Calculated properties

We ran G0W0@r2SCAN + r2SCAN relaxation energies on As on O's site in monoclinic HfO2 (space group P21/c) (on the 4e site with 3 Hf + 1 O neighbours at a mean 2.19 Å) (remark: an unsure finite-size correction; the host's gap may be too narrow; not converged with the cell's size; not checked against measurements) and found that its transition level above valence band (+5/+3) is 1.99 eV. We ran HSE06 on substitutional W on the In site (W<sub>In</sub>) in indium gallium zinc oxide (space group P2/m) (ordered cation arrangement, most stable geometry at each charge q) (remark: a doubtful state; its two charges lie on unlike sites or axes; not checked against measurements) and found that its transition level above valence band (+3/+2) is 2.08 eV, its pressure coefficient of the transition level's height above the valence band (+3/+2) is -49 meV/GPa and its pressure coefficient of the transition level's depth below the conduction band (+3/+2) is 72 meV/GPa. We ran DD-r2SCAN on interstitial Si in diamond cubic Si (space group Fd-3m) (in its lowest form at each charge) and found that its transition level above valence band (+2/0) is 0.64 eV, its pressure coefficient of the transition level's height above the valence band (+2/0) is 1 meV/GPa and its pressure coefficient of the transition level's depth below the conduction band (+2/0) is -18 meV/GPa. We ran HSE06 on substitutional B on the C site adjacent to a H interstitial defect (B<sub>C</sub>–H<sub>i</sub>) in 3C-carborundum (space group F-43m) (lowest-energy configuration for each charge state) (remark: not checked against measurements) and found that its transition level above valence band (+1/0) is 0.02 eV, its pressure coefficient of the transition level's height above the valence band (+1/0) is 1 meV/GPa and its pressure coefficient of the transition level's depth below the conduction band (+1/0) is -4 meV/GPa. When C interstitial inside the layer of free-standing monolayer 2H-MoS<sub>2</sub> is calculated with dielectric-dependent range-separated hybrid r2SCAN (remark: the same atoms are lower as another defect; a charge is only barely stable; such values missed their lab check), the transition level above valence band (+2/+1) is 0.64 eV, the transition level below conduction band (+2/+1) is 2.11 eV, the transition level relative to the vacuum level (+2/+1) is -6.01 eV, the transition level above valence band (+1/0) is 0.73 eV, the transition level below conduction band (+1/0) is 2.02 eV and the transition level relative to the vacuum level (+1/0) is -5.93 eV. We ran rev-vdW-DF2 on S on W's site in free-standing monolayer WS2 (2H) under 2% biaxial compression (remark: such values missed their lab check) and found that its transition level above valence band (+1/0) is -0.05 eV, its transition level below conduction band (+1/0) is 1.93 eV, its transition level relative to the vacuum level (+1/0) is -5.90 eV, its transition level above valence band (0/-1) is 1.33 eV, its transition level below conduction band (0/-1) is 0.55 eV and its transition level relative to the vacuum level (0/-1) is -4.52 eV. When a P interstitial defect (P<sub>i</sub>) in wurtzite gallium(III) nitride (space group P6<sub>3</sub>mc) is calculated with HSE06 (remark: a lower state may be missing; the guest may have taken a host atom's site; an unsure finite-size correction; the host's gap may be too narrow; this method missed its lab check), the transition level above valence band (+5/+3) is 1.10 eV and the transition level below conduction band (+5/+3) is 2.11 eV. When interstitial K in h-BN (space group P63/mmc) is calculated with DD-RSH-CAM (remark: a lower state may be missing; this method missed its lab check), the transition level above valence band (+1/0) is 5.93 eV and the transition level below conduction band (+1/0) is 0.80 eV. When a Cu interstitial defect (Cu<sub>i</sub>) in corundum (aluminium oxide) is calculated with DD-RSH-CAM (remark: a lower state may be missing; the carriers may be the host's own; less sure for a partly filled d or f shell; the host's gap may be too wide; this method missed its lab check), the transition level above valence band (+3/+2) is 1.68 eV, the transition level below conduction band (+3/+2) is 8.30 eV, the transition level above valence band (+2/+1) is 4.87 eV, the transition level below conduction band (+2/+1) is 5.11 eV, the transition level above valence band (+1/-1) is 8.77 eV and the transition level below conduction band (+1/-1) is 1.21 eV. When a H interstitial defect (H<sub>i</sub>) in β-trisilicon tetranitride (N↑ − N↓ equivalent to 1 μB at q = 0 and 0 μB at q = -1, higher-lying local minimum at q = 0) is calculated with r2SCAN (remark: one charge is never the lowest (negative U); this method missed its lab check), the transition level above valence band (0/-1) is 1.36 eV and the transition level below conduction band (0/-1) is 3.63 eV. We ran DD-RSH-CAM on substitutional Mg on the Ga site (Mg<sub>Ga</sub>) in corundum-type gallia (remark: a charge may not be stable; the host's gap may be too wide; this method missed its lab check) and found that its transition level above valence band (0/-1) is 1.76 eV and its transition level below conduction band (0/-1) is 4.15 eV. As measured, Ga2O3 (β, C2/m) has a defect level above the valence band of 1.05 eV (for Mg, acceptor, peak specific to Mg doping, approximate, PICTS). We ran DD-RSH-CAM on substitutional Al on the W site (Al<sub>W</sub>) in 2H-tungsten(IV) selenide (space group P6<sub>3</sub>/mmc) (remark: this method missed its lab check) and found that its transition level above valence band (0/-1) is 0.54 eV, its transition level below conduction band (0/-1) is 0.97 eV, its transition level above valence band (-1/-2) is 1.04 eV and its transition level below conduction band (-1/-2) is 0.46 eV. We ran HSE06 on Mn on Hf's site in HfZrO4 (space group Pc) (net spin 2 μB at charge +1 and 3 μB at charge 0) (remark: the spin is unsure; may be a broken-symmetry spin state) and found that its transition level above valence band (+1/0) is 0.86 eV and its transition level below conduction band (+1/0) is 4.76 eV. We ran r2SCAN on substitutional Ca on the Zr site (Ca<sub>Zr</sub>) in monoclinic zirconium oxide (space group P2<sub>1</sub>/c) (lowest-energy configuration for each charge state) (remark: a doubtful state; not checked against measurements) and found that its transition level above valence band (0/-2) is 0.48 eV, its pressure coefficient of the transition level's height above the valence band (0/-2) is 12 meV/GPa and its pressure coefficient of the transition level's depth below the conduction band (0/-2) is -11 meV/GPa.